According to r2SCAN molecular dynamics, the recoil ejection of ZnF from the surface of fluorinated wurtzite ZnO(0001), with 5.6 bridging F per nm² (kick along the outward normal to the group ZnF as a whole with ligands that it shared with its neighbours, which has 3 Zn-O, 1 Zn-F and 2 F-Zn bonds to the surface and whose Zn lies 1.10 Å below the highest atom, 1.08 nm² cell at 0 K, one trajectory after a recoil of 6.233 eV, the departing fragment being the kicked atoms with any ligands that hung on them, less any that have broken away) (remark: may be off, as the trajectory didn't conserve energy well) has a Δz_frag at t = 198.92 fs of 3.51 Å.
According to r2SCAN molecular dynamics, the recoil ejection of Hf from the surface of bare m-HfO₂(1̄11) surface with HF added (0.8 per nm²) (kick along the outward normal to the Hf atom, which has 6 Hf-O and 1 Hf-F bonds to the surface and lies 1.71 Å below the highest atom, 1.31 nm² cell at 0 K, one trajectory after a recoil of 25.3 eV, the departing fragment being the kicked atoms with any ligands that hung on them, less any that have broken away) has a Δz_frag at t = 113.43 fs of 3.51 Å, a Δz_frag at t = 146.25 fs of 4.02 Å, a Δz_frag at t = 177.22 fs of 4.51 Å, a Δz_frag at t = 206.95 fs of 5.02 Å and a Δz_frag at t = 241.94 fs of 5.50 Å.